Simulation summary

Within HSE06, Bi4 Mg1 O8 in No. 2 (-2% (001) biaxial strain) is found to have a calculated E_g (direct) of 2.198 eV, an energy difference ΔE with respect to the unstrained lattice of 6.832 meV/atom and an average in-plane stress (σ_xx + σ_yy)/2 (tensile > 0) of -3.678 GPa.